{"compound": "CsRbSnS3", "space_group": "C2/m", "method": "r2SCAN+rVV10", "calculated Eg^dir (with SOC) [eV]": 2.81}
{"compound": "BaBi₂Ta₂O₉", "space_group": "I4/mmm", "method": "r²SCAN", "calculated Eg^dir (with SOC) [eV]": 2.44}